We ran HISS on AgCa<sub>2</sub>N (#63) and found that its calculated band gap is 0.00 eV.
When MoNb<sub>5</sub> (#65) is calculated with PET-OMAD-S (machine-learned potential), the formation energy is -0.04 eV/atom.
We ran HSE on the SrAu2ZnSn(100) surface (I-4m2) (6.6 Å thick film) (remark: doubtful: it includes the strain energy of another functional's geometry) and found that its surface energy is 0.78 J/m2.
When the TlRuF<sub>6</sub> (11-20) surface (#166) (thickness t = 11.6 Å) is calculated with HSE, the largest spin moment on one atom is 1.891 μB.
When the ZnNi<sub>2</sub>Sc<sub>2</sub> (010) surface (#71) (thickness t = 10.2 Å) is calculated with LDA, the work function is 4.16 eV.
We ran TM on lead incorporated on the indium sublattice (Pb<sub>In</sub>) (site 7 of 7) in In<sub>7</sub>P<sub>2</sub>As<sub>4</sub>Sb (#8) (1 in every 21 substituted) (remark: doubtful: it includes the strain energy of another functional's geometry) and found that its substitution energy is 1.24 eV.
We ran r²SCAN on zirconium incorporated on the hafnium sublattice (Zr<sub>Hf</sub>) (next to 2 Au, 6 Hf and 5 Zn) in Zn<sub>3</sub>AuHf<sub>4</sub> (#25) (1 in every 16 substituted) and found that its lattice constant a is 3.304 Å, its lattice constant b is 4.159 Å, its lattice constant c is 10.79 Å, its mean distance from the doped site to its 13 nearest neighbours is 3.081 Å and its change in volume per atom is 0.235 %.
When a neutral vacant gold site (Va<sub>Au</sub>) in CuAu (#51) (supercell of 32 atoms) is calculated with r²SCAN, the density of states within about 0.4 eV of the Fermi level is 0.279 states/eV per atom.
When a neutral Sn interstitial in Ca2MgPt4Sn3 (P-4m2) (30-atom cell, from the pure elements) is calculated with GGA-PBEsol, the formation energy is 1.65 eV.
We ran GGA-PBEsol on the AlFe<sub>2</sub>W (110) surface (#123) (thickness t = 12.1 Å) and found that its density of states within about 0.2 eV of the Fermi level is 1.018 states/eV per atom.
When the RaN<sub>2</sub> (010) surface (#15) (thickness t = 6.7 Å) is calculated with r²SCAN, the surface energy is 0.61 J/m2.
When the (110) surface of Pd3CuIn2 (P4/mmm) (4.6 Å film) is calculated with HSE12s, the calculated band gap is 0.00 eV.